Q: What does r2SCAN + spin-orbit coupling give for BaAgTeF in P4/nmm, No. 129?
A: The undoped carriers of each sign (900 K) is 2.8e+14 per cm³.

Task: estimate the r2SCAN with HSE06 band edges result for a La substitutional on Ba (La_{Ba}) in Ba₂WO₃F₄ in Cc, No. 9 (site 4a at 0 0.12 0, in the growth that favours it most) (remark: further charges may be stable).
Answer: formation energy with Fermi level at valence band top (charge +1) -3.73 eV and formation energy with Fermi level at valence band top (charge 0) 0.56 eV

Q: What does r²SCAN give for B1 neptunium arsenide?
A: The net magnetic moment is 1.98 μB per atom.

Q: What does r²SCAN give for amorphous Mn₄₇P₂₄Sc₁₅Co₁₄ (remark: a learned potential made the glass)?
A: The density is 5.50 g/cm³.

Task: estimate the r2SCAN + spin-orbit coupling result for SrCo₄B₄ in P4₂/n, No. 86.
Answer: orbital moments (spins along a, Co) 0.013 μB

Task: estimate the r2SCAN + spin-orbit coupling result for Cu₄MnS₄ in I-42m, No. 121.
Answer: orbital moments (spins along c, Mn) -0.010 μB and orbital moments (spins along a, Mn) -0.010 μB

Q: What does r²SCAN give for V2Ni9Sn in P4/mmm?
A: The Curie temperature is 137 K, the mean field temperature is 158 K, the Curie Weiss temperature is 158 K, the magnon bandwidth is 141 meV, the spin wave stiffness is 899 meV Å² and the exchange stiffness is 4.1 pJ/m.

Task: estimate the r²SCAN result for Sr₂IrIn₃ in P6₃/mmc, No. 194.
Answer: quadrupole coupling size (Ir) 73.0 MHz and highest NQR line (Ir) 36.5 MHz

Q: What does r2SCAN+rVV10 give for FrLaHgSe3 in Cmcm?
A: The field gradient Vzz (Hg) is -20.5 ×10²¹ V/m², the field gradient's asymmetry (Hg) is 0.16, the quadrupole coupling size (Hg) is 192 MHz and the highest NQR line (Hg) is 96.4 MHz.

Task: estimate the r²SCAN result for Ca₂Ir₅Si₄ in Fmmm, No. 69.
Answer: elastic constant (C33) 247 GPa

Task: estimate the r²SCAN result for Sr₂Mg₃Au₆ in R-3c, No. 167.
Answer: field gradient Vzz (Au) 12.8 ×10²¹ V/m², field gradient's asymmetry (Au) 0.46, quadrupole coupling size (Au) 169 MHz and highest NQR line (Au) 87.5 MHz

Q: What does r2SCAN+rVV10 shifted to the HSE06 gap give for Au₂SCl₂ in P-1, No. 2?
A: The refractive index at 589 nm is 1.99.

Task: estimate the DD-RSH-CAM result for a vacant Se site (Va_{Se}) in KCu₂NbSe₄ in Ama2, No. 40 (site 4b at 0.25 0.29 0.49) (remark: further charges may be stable).
Answer: transition level above valence band (+1/0) 1.33 eV, transition level below conduction band (+1/0) 1.40 eV, transition level above valence band (0/-1) 2.59 eV and transition level below conduction band (0/-1) 0.14 eV

Task: estimate the r2SCAN + spin-orbit coupling result for Hf3Ir5B2 in P4/mbm (remark: The undoped crystal's own electrons and holes change the coefficient by 10 μV/K or more up to 10²¹ per cm³ at 300 K, up to 10²¹ at 600 K and up to 10²¹ at 900 K, and the second set's often at heavier doping and lower temperature too. Those values, of which some even have their sign reversed, hang on the overlap, and on giving electrons and holes the same relaxation time. r2SCAN can close a real gap. HSE06 gives these bands no gap).
Answer: undoped Seebeck coefficient with scattering by density of states (300 K) 7 μV/K

Q: What does r²SCAN give for ordered RuGa₀.₂Al₀.₈ in P4/mmm, No. 123?
A: The colour CIELAB (b*) is -8.

Task: estimate the r2SCAN with HSE06 band edges result for a Mg substitutional on Ga (Mg_{Ga}) in orthorhombic perovskite YGaO₃ (in the growth that favours it most).
Answer: formation energy with Fermi level in mid gap -0.40 eV

Q: What does r2SCAN with HSE06 band edges give for a vacant O site (Va_{O}) in scheelite lanthanum niobate?
A: The transition level below conduction band (-1/-2) is 0.51 eV.

Task: estimate the r²SCAN result for Ba₂MnIr₃O₁₂ in R-3m, No. 166.
Answer: net spin moment (with spin-orbit coupling) 0.74 μB per formula unit

Task: estimate the r²SCAN result for SmNiZn in P-62m, No. 189.
Answer: formation energy -0.40 eV per atom

Task: estimate the r²SCAN result for a neutral vacant Ti site (Va_{Ti}) in NiTi₃S₆ in R-3, No. 148 (site 3b at 0 0 0.5, Ti-rich) (remark: ends as Ni on Ti's site, 4.4 Å from a vacancy of Ni).
Answer: formation energy 3.90 eV

Q: What does r2SCAN with hybrid band edges give for the interface between amorphous ScO₁.₂₉N₀.₁₄ and GaN (remark: a learned potential made the glass; this method missed its lab check)?
A: The hole barrier is 0.197 eV.

Task: estimate the r2SCAN+rVV10 result for a Ta₅B₆(010) [Cmmm]/ZrN(100) [Fm-3m] junction.
Answer: work of separation 6.16 J/m² and contact potential 2.05 eV

Task: estimate the r2SCAN + spin-orbit coupling result for Pd₄Au in Immm, No. 71.
Answer: magnetic anisotropy constant 0.37 MJ/m³ and magnetic anisotropy energy 0.045 meV per magnetic atom

Task: estimate the r²SCAN result for rutile iridium oxide.
Answer: field gradient Vzz (Ir) -13.9 ×10²¹ V/m², field gradient's asymmetry (Ir) 0.72, quadrupole coupling size (Ir) 274 MHz and highest NQR line (Ir) 148 MHz

Task: estimate the r2SCAN+rVV10 result for Ca₆SiN₂ in C2/m, No. 12.
Answer: energy above hull 81 meV/atom, cohesive energy 3.80 eV/atom and density 2.17 g/cm³

Task: estimate the r2SCAN + spin-orbit coupling result for LaMn₂C₂ in I4/mmm, No. 139.
Answer: orbital moments (spins along c, La) -0.016 μB, orbital moments (spins along c, Mn) 0.024 μB, orbital moments (spins along a, La) -0.012 μB and orbital moments (spins along a, Mn) 0.016 μB

Task: estimate the r²SCAN result for RbCuUS₃ in Cmcm, No. 63.
Answer: site moments (Cu) -0.04 μB

Task: estimate the r²SCAN result for the 197Au Mössbauer spectrum of Y3Ru2Au in P4/mmm.
Answer: quadrupole splitting (Au) -1.61 mm/s, field gradient Vzz (Au) -15.2 ×10²¹ V/m² and field gradient's asymmetry (Au) 0.00

Task: estimate the r2SCAN+U+rVV10 result for MoS₂Cl₃ in P2₁/c, No. 14.
Answer: hole mass (along b) 1.3 m_e, hole mass (at 31° from [101]) 11 m_e and hole mass (at 12° from [10−1]) 14 m_e

Task: estimate the r²SCAN result for CuHgSeCl in Pbam, No. 55.
Answer: quadrupole coupling size (Hg) 500 MHz and highest NQR line (Hg) 250 MHz

Q: What does r²SCAN give for BaPd(PO₄)₂ in C2/m, No. 12 (at 300 K)?
A: The median free path (heat carriers) is 4.8 nm and the median lifetime (heat carriers) is 2.1 ps.

Task: estimate the r2SCAN + spin-orbit coupling result for La₂Mg₂Co₁₅ in R-3m, No. 166.
Answer: orbital moments (spins along c, La) -0.022 μB and orbital moments (spins along a, La) -0.024 μB